{"compound": "orthorhombic MoTi", "space_group": "Cmmm", "system": "[010] axis strained uniaxially by +0.5%", "method": "GGA-PBE", "remark": "without LO-TO splitting", "highest zone-center phonon frequency [cm⁻¹]": 229}
{"compound": "monoclinic AgLiN2O4", "space_group": "Cm", "method": "SevenNet-l3i5+D3(BJ) (machine-learned potential)", "remark": "without LO-TO splitting", "highest zone-center phonon frequency [cm⁻¹]": 1343}